DFT results

| crystal | space group | functional | result |
|---|---|---|---|
| hafnium germanate (HfGeO4) | No. 119 | MACE-MPA-0 (machine-learned potential) | elastic constant C44 55.32 GPa; Poisson's ratio (Hill average) 0.334; longitudinal speed of sound in a polycrystal 6.033 km/s; transverse speed of sound in a polycrystal 3.012 km/s; elastic Debye temperature 432.2 K |
| CuZnO2 | No. 156 | MACE-MPA-0 (machine-learned potential) | elastic constant C44 20.51 GPa |